First-principles data

At the B2GP-PLYP-D3(BJ)//ωB97X-D3(BJ) level, the gas-phase electron-impact dissociative ionization AlF₃ + e⁻ → F⁺ + AlF₂ + 2e⁻ (remark: not checked against measurements) shows a thermochemical reaction threshold ΔE(0 K) of 23.95 eV.